According to DFT-HSE06, Sc_Hf–H_i in monoclinic hafnium oxide (lowest-energy configuration for each charge state) (remark: not checked against measurements) has a ΔE_f (q = 0) at a hydrostatic volume change ΔV/V_0 = -1.5% of -2 meV, a ΔE_f (q = 0) at a hydrostatic volume change ΔV/V_0 = +1.5% of -6 meV, a change in defect formation energy at -2% biaxial strain in the (001) plane for charge state 0 of 96 meV, a change in defect formation energy at +2% biaxial strain in the (001) plane for charge state 0 of -86 meV, a ΔE^f (q = 0, σ ∥ [100], ε = -1%) of 17 meV and a ΔE^f (q = 0, σ ∥ [100], ε = +1%) of -21 meV.